| compound | theory | remark | log10 of the desorption rate constant in s⁻¹ (200 °C) | log10 of the desorption rate constant in s⁻¹ (300 °C) | log10 of the desorption rate constant in s⁻¹ (400 °C) |
|---|---|---|---|---|---|
| Al(CH3CH(CH2)CH3)2I adsorbed on Al-terminated θ-CuAl2(001) | detailed balance with unit sticking on optB88-vdW//rev-vdW-DF2 | the same calculation in rev-vdW-DF2 missed its lab check on binding energies | -0.6 | 2.7 | 4.9 |